Computed values

Task: estimate the r²SCAN result for Ga2RhLa2 (C2/m, #12).
Answer: intensity reflection coefficient at 450 nm 47 %, intensity reflection coefficient at 550 nm 48 %, intensity reflection coefficient at 633 nm 57 % and intensity reflection coefficient at 650 nm 58 %